DFT results

According to RPBE, a 4-atom Mn cluster on W(110) (unreacted with the surface) (remark: the same calculation in r2SCAN+rVV10 missed its lab check; its magnetic state differs between methods) has an energy of the heaped or upright form less the flat-lying form of 1.40 eV.
At the DFT-PBEsol level, 4-atom Pd cluster on the Ru(0001) surface (unreacted with the surface) (remark: the same calculation in r2SCAN+rVV10 missed its lab check; a larger cell may hold a lower, longer shape) shows an energy of the heaped or upright form less the flat-lying form of 1.61 eV.
At the DFT-PBEsol level, iridium cluster (n = 3) on a bare alpha-phase Al2O3(0001) substrate (unreacted with the surface) (remark: the same calculation in r2SCAN+rVV10 missed its lab check; the flat form isn't level) shows an energy of the heaped or upright form less the flat-lying form of 0.17 eV.
According to RPBE, a 6-atom Sb cluster on bare Ti-terminated TiN(111) (unreacted with the surface) (remark: the same calculation in r2SCAN+rVV10 missed its lab check; a larger cell may hold a lower, longer shape; the slab's magnetism may be an artefact) has an energy of the heaped or upright form less the flat-lying form of 4.17 eV.
According to r2SCAN+rVV10, the Cu_4 cluster on H-terminated Si0.5Ge0.5(100)-(2×1) (one H per dimer atom) (unreacted with the surface) (remark: this method missed its lab check; an atom lies within the surface; rests on an intact structure that is metastable against reacting with the surface; the flat form isn't level) has an energy of the heaped or upright form less the flat-lying form of 0.18 eV.
At the rev-vdW-DF2 level, Nb_4 cluster supported on a MoS2 monolayer (unreacted with the surface) (remark: the same calculation in r2SCAN+rVV10 missed its lab check; rests on an intact structure that is metastable against reacting with the surface) shows an energy of the heaped or upright form less the flat-lying form of -0.92 eV.
At the r2SCAN+rVV10 level, a 5-atom Ag cluster on Si(111), with one H on each top Si atom (unreacted with the surface) (remark: this method missed its lab check; the flat form isn't level) shows an energy of the heaped or upright form less the flat-lying form of 0.03 eV.
According to RPBE, Sn_4 on clean distorted-cubic TaN(100) (unreacted with the surface) (remark: the same calculation in r2SCAN+rVV10 missed its lab check; a soft, vacancy-free slab, unlike the real crystal) has an energy of the heaped or upright form less the flat-lying form of -0.19 eV.
According to DFT-PBEsol, a 4-atom Ir cluster on α-cristobalite SiO2(101) with 2.4 OSiMe3 and 2.4 OH per nm² (unreacted with the surface) (remark: the same calculation in r2SCAN+rVV10 missed its lab check; may include a change of the surface itself; an atom lies within the surface; rests on an intact structure that is metastable against reacting with the surface; the flat form isn't level) has an energy of the heaped or upright form less the flat-lying form of 0.41 eV.
According to rev-vdW-DF2, Mo_6 on clean GaN(10-10) (unreacted with the surface) (remark: the same calculation in r2SCAN+rVV10 missed its lab check; a larger cell may hold a lower, longer shape; the flat form isn't level) has an energy of the heaped or upright form less the flat-lying form of 0.39 eV.
At the RPBE level, 4-atom Ag cluster on the Ti(0001) surface (unreacted with the surface) (remark: the same calculation in r2SCAN+rVV10 missed its lab check; a larger cell may hold a lower, longer shape; the slab's magnetism may be an artefact) shows an energy of the heaped or upright form less the flat-lying form of 1.01 eV.
At the rev-vdW-DF2 level, Co_5 cluster on uncovered β-Si3N4(0001) (unreacted with the surface) (remark: the same calculation in r2SCAN+rVV10 missed its lab check; an atom lies within the surface; the surface is metastable, as it has a lower form) shows an energy of the heaped or upright form less the flat-lying form of 0.29 eV.